Simulation summary

Ge8S4Te3Se (Cm)
functional: hybrid DFT (HSE06)
remark: doubtful: it includes the strain energy of another functional's geometry
energy of mixing from Ge2SSe and Ge2STe in the Pmn21 structure: 5.032 meV/atom

Ge8S4TeSe3 (Cm)
functional: hybrid DFT (HSE06)
remark: doubtful: it includes the strain energy of another functional's geometry
energy of mixing from Ge2SSe and Ge2STe in the Pmn21 structure: 3.529 meV/atom